Computed values

1. free-standing (001) slab of polar orthorhombic (Pca21) ZrO2 with 6 cation layers, polar axis c, 1×2 cell, with 2 × (OH⁻ added on the positive face and H⁺ added on the negative face), doped with 1 N for O and 1 F for O per 53 Å² cell, dopants in the middle layers: r2SCAN+rVV10 (remark: not checked against measurements) N doping energy relative to HF and NH3 as reactants and H2O as product 1.688 eV per N